DFT results

## bare W(110) slab, reaction [C6H6N]* + Si(OH)(OtBu)3 → OH* + [C6H6N]Si(OtBu)3* (Si(OH)(OtBu)3 = tris(tert-butoxy)(hydroxy)silane) at a full inhibitor layer of aniline (bound by aniline → C6H6N* + ½ H2; 2.7 per nm²), 1.48 nm² periodic slab model
rev-vdW-DF2//r2SCAN+rVV10 results
remark: not checked against measurements; an unconfirmed saddle
saddle-point energy relative to the isolated reactants: 0.70 eV
barrier height measured from the adsorbed state: 1.65 eV

## Ru(0001), with a full layer of H in fcc hollows, reaction HfCp(NMe2)3 → Hf(C5H5)(NMe2)2* + NMe2* (HfCp(NMe2)3 = (cyclopentadienyl)tris(dimethylamido)hafnium), 1.01 nm² cell
r2SCAN+rVV10 results
remark: this method missed its lab check on barriers; an approximate top, which may be no true saddle; crowded by its periodic images
saddle-point energy relative to the isolated reactants: 0.44 eV

## clean TiN(100), reaction RuO4 → RuO3* + O* at a full inhibitor layer of (dimethylamino)dimethyl(octyl)silane (bound by SiMe2(nOct)(NMe2) → SiC12H28N* + ½ H2; 1.1 per nm²), 1.78 nm² periodic slab model
r2SCAN+rVV10 results
remark: not checked against measurements; from a constrained structure, not a true saddle; other bonds change too
saddle-point energy relative to the isolated reactants: -8.90 eV
shift of the transition-state energy by the inhibitor, inhibited less uninhibited surface, each at its best site: -1.91 eV

## a-SiO₂ slab with 4.1 surface OH per nm², reaction O-H* + MoCl5 → O-MoCl4* + HCl at a full inhibitor layer of benzoic acid (bound by PhCOOH + OH* → C7H5O2* + H2O; 3.4 per nm²), 1.45 nm² periodic slab model
optB88-vdW//r2SCAN+rVV10 results
remark: not checked against measurements; a higher saddle may lie on the way; one patch of a glass that a learned potential made; the slab has a lower form
saddle-point energy relative to the isolated reactants: 2.08 eV
barrier height measured from the adsorbed state: 2.97 eV
shift of the transition-state energy by the inhibitor, inhibited less uninhibited surface, each at its best site: 2.71 eV

## Ge(100)-(2×1):H with one H per dimer atom, reaction Ge-H* + MoF6 → Ge-F* + MoHF5, 1.28 nm² periodic slab model
rev-vdW-DF2//r2SCAN+rVV10 results
remark: r2SCAN+rVV10 missed its lab check on barriers; a higher saddle may lie on the way; the path was followed in a higher electronic state
saddle-point energy relative to the isolated reactants: 0.38 eV

## amorphous Si₃N₄ surface with 4.3 NH₂ nm⁻² and 4.3 NH nm⁻², reaction N-H* + Mn(iPr-amd)2 → N-Mn(iPr-amd)* + HiPr-amd (Mn(iPr-amd)2 = bis(N,N'-diisopropylacetamidinato)manganese), 2.33 nm² periodic slab model
r2SCAN+rVV10 results
remark: this method missed its lab check on barriers; a higher saddle may lie on the way; its edge-sharing tetrahedra may be unusually reactive; one patch of a glass that a learned potential made; the slab has a lower form
saddle-point energy relative to the isolated reactants: -1.14 eV

## wurtzite-structure (B4) CoO(0001) with 5.7 bridging OH per nm², standing in for the native oxide of cobalt, reaction [C2H5O]* + Ru(tmm)(CO)3 → [C2H5O]Ru(tmm)(CO)2* + CO (Ru(tmm)(CO)3 = tricarbonyl(trimethylenemethane)ruthenium) at a full inhibitor layer of ethanol (bound by EtOH + OH* → C2H5O* + H2O; 5.7 per nm²), 1.40 nm² periodic slab model
rev-vdW-DF2//r2SCAN+rVV10 results
remark: not checked against measurements; from a constrained structure, not a true saddle; this method nearly closes the oxide's gap
saddle-point energy relative to the isolated reactants: 4.27 eV
barrier height measured from the adsorbed state: 4.58 eV

## bare Mo(110) slab, reaction MoF6 → MoF5* + F* at a full inhibitor layer of butanal (bound by butanal → C4H7O* + ½ H2; 5.9 per nm²), 1.54 nm² periodic slab model
optB88-vdW//r2SCAN+rVV10 results
remark: not checked against measurements; from a constrained structure, not a true saddle; the inhibitors move aside, over an unknown barrier; the top may be a constrained point on the way into the layer
saddle-point energy relative to the isolated reactants: -0.24 eV
shift of the transition-state energy by the inhibitor, inhibited less uninhibited surface, each at its best site: 2.50 eV

## a-HfO₂ slab with 6.7 surface OH per nm², reaction O-H* + HfCl4 → O-HfCl3* + HCl at a full inhibitor layer of phenylphosphonic acid (bound by PhPO3H2 + OH* → PC6H5O3* + H* + H2O; 3.3 per nm²), less one molecule per cell,, 1.19 nm² periodic slab model
optB88-vdW//r2SCAN+rVV10 results
remark: not checked against measurements; from a constrained structure, not a true saddle; one patch of a glass that a learned potential made; the true top may be higher
saddle-point energy relative to the isolated reactants: -0.52 eV
barrier height measured from the adsorbed state: 1.13 eV
shift of the transition-state energy by the inhibitor, inhibited less uninhibited surface, each at its best site: 0.97 eV

## bare Cu(111), reaction Ru(EtCp)2 → C14H17Ru* + H* (by C-H scission; Ru(EtCp)2 = bis(ethylcyclopentadienyl)ruthenium) at a full inhibitor layer of 1-hexene (bound by BuCHCH2 → C6H11* + ½ H2; 2.7 per nm²), less one molecule per cell,, 1.48 nm² cell
rev-vdW-DF2//r2SCAN+rVV10 results
remark: not checked against measurements; an unconfirmed saddle
saddle-point energy relative to the isolated reactants: 0.36 eV
barrier height measured from the adsorbed state: 1.40 eV
shift of the transition-state energy by the inhibitor, inhibited less uninhibited surface, each at its best site: 0.02 eV

## GaN(0001) with 3/4 ML OH and 1/4 ML H₂O on the top-layer Ga atoms, reaction O-H* + Hf(NMe2)4 → O-Hf(NMe2)3* + HNMe2 (with further changes of bonds; Hf(NMe2)4 = tetrakis(dimethylamido)hafnium), 1.05 nm² periodic slab model
r2SCAN+rVV10 results
remark: this method missed its lab check on barriers; a lower path may exist; the polar slab has an unscreened field; the slab has a lower form
saddle-point energy relative to the isolated reactants: -0.80 eV

## amorphous MoO3 with 4.1 OH per nm² (a model of molybdenum's native oxide), reaction O-[C4H12NSi]* + MoCl5 → O-MoCl4* + [C4H12NSi]Cl at a full inhibitor layer of bis(dimethylamino)dimethylsilane (bound by SiMe2(NMe2)2 + H* → SiC4H12N* + C2H7N; 2.0 per nm²), less one molecule per cell,, 1.46 nm² cell
rev-vdW-DF2//r2SCAN+rVV10 results
remark: not checked against measurements; an unconfirmed saddle; one patch of a glass that a learned potential made
saddle-point energy relative to the isolated reactants: 0.36 eV
barrier height measured from the adsorbed state: 1.60 eV

## bare Pt(111) slab, reaction [C2H3O2]* + Hf(NMe2)4 → NMe2* + [C2H3O2]Hf(NMe2)3* (Hf(NMe2)4 = tetrakis(dimethylamido)hafnium) at a full inhibitor layer of acetic acid (bound by AcOH → C2H3O2* + ½ H2; 7.2 per nm²), 1.67 nm² periodic slab model
rev-vdW-DF2//r2SCAN+rVV10 results
remark: not checked against measurements; a structure isn't fully relaxed; from a constrained structure, not a true saddle
saddle-point energy relative to the isolated reactants: 3.17 eV
barrier height measured from the adsorbed state: 3.63 eV

## bare Ir(111) slab, reaction Ru(EtCp)2 → C14H17Ru* + H* (by C-H scission; Ru(EtCp)2 = bis(ethylcyclopentadienyl)ruthenium) at a full inhibitor layer of (dimethylamino)trimethylsilane (bound by SiMe3(NMe2) → SiC5H14N* + ½ H2; 1.9 per nm²), 1.59 nm² periodic slab model
r2SCAN+rVV10 results
remark: not checked against measurements
saddle-point energy relative to the isolated reactants: 0.60 eV
barrier height measured from the adsorbed state: 1.50 eV
shift of the transition-state energy by the inhibitor, inhibited less uninhibited surface, each at its best site: 2.74 eV
reaction energy with the products still adsorbed, referenced to the separated reactants: -0.15 eV

## bare Co(0001) slab, reaction Hf(NMe2)4 → Hf(NMe2)3* + NMe2* (Hf(NMe2)4 = tetrakis(dimethylamido)hafnium) at a full inhibitor layer of butanal (bound by butanal → C4H7O* + ½ H2; 6.1 per nm²), less one molecule per cell,, 1.47 nm² periodic slab model
optB88-vdW//r2SCAN+rVV10 results
remark: not checked against measurements; a structure isn't fully relaxed; from a constrained structure, not a true saddle; the reference layer relaxed to a lower form
saddle-point energy relative to the isolated reactants: 2.96 eV
barrier height measured from the adsorbed state: 3.81 eV

## hydroxylated monoclinic ZrO2(-111), with 4.5 bridging OH per nm², reaction O-H* + HfCl4 → O-HfCl3* + HCl at a full inhibitor layer of acetic acid (bound by AcOH + OH* → C2H3O2* + H2O; 4.5 per nm²), less one molecule per cell,, 1.33 nm² cell
HSE06-D3(BJ)//r2SCAN+rVV10 results
remark: not checked against measurements
saddle-point energy relative to the isolated reactants: -1.73 eV
barrier height measured from the adsorbed state: 0.79 eV
shift of the transition-state energy by the inhibitor, inhibited less uninhibited surface, each at its best site: 1.07 eV
reaction energy with the products still adsorbed, referenced to the separated reactants: -1.86 eV
energy of the separated products relative to the separated reactants: -1.18 eV

## a-Al₂O₃ slab with 7.2 surface OH per nm², reaction O-H* + WF6 → O-WF5* + HF at a full inhibitor layer of (dimethylamino)trimethylsilane (bound by SiMe3(NMe2) + H* → SiC3H9* + C2H7N; 2.7 per nm²), 1.11 nm² periodic slab model
optB88-vdW//r2SCAN+rVV10 results
remark: not checked against measurements; one patch of a glass that a learned potential made; the slab has a lower form
saddle-point energy relative to the isolated reactants: 1.01 eV
barrier height measured from the adsorbed state: 1.53 eV
shift of the transition-state energy by the inhibitor, inhibited less uninhibited surface, each at its best site: 1.63 eV
reaction energy with the products still adsorbed, referenced to the separated reactants: 0.43 eV
energy of the separated products relative to the separated reactants: 0.06 eV

## Ru(0001) surface covered by disordered RuO₂ with 3.8 OH/nm² (Ru native-oxide model), reaction O-H* + Hf(NMe2)4 → O-Hf(NMe2)3* + HNMe2 (Hf(NMe2)4 = tetrakis(dimethylamido)hafnium) at a full inhibitor layer of pyridine (bound by pyridine → pyridine*; 1.9 per nm²), 1.57 nm² periodic slab model
optB88-vdW//r2SCAN+rVV10 results
remark: not checked against measurements; its electronic state is in doubt; one patch of a glass that a learned potential made; the reference layer relaxed to a lower form
saddle-point energy relative to the isolated reactants: -1.68 eV
shift of the transition-state energy by the inhibitor, inhibited less uninhibited surface, each at its best site: 1.54 eV
reaction energy with the products still adsorbed, referenced to the separated reactants: -2.43 eV
energy of the separated products relative to the separated reactants: -2.55 eV

## dimerized Si(100)-(2×1) slab bearing one OH per dimer along one side of the row and one H per dimer along the other, reaction O-[C3H9Si]* + MoO2Cl2 → O-MoOCl2(O[C3H9Si])* at a full inhibitor layer of (dimethylamino)trimethylsilane (bound by SiMe3(NMe2) + H* → SiC3H9* + C2H7N; 3.4 per nm²), 1.18 nm² periodic slab model
HSE06-D3(BJ)//r2SCAN+rVV10 results
remark: not checked against measurements; an electron may have moved between the precursor and the surface
saddle-point energy relative to the isolated reactants: 2.23 eV
barrier height measured from the adsorbed state: 2.65 eV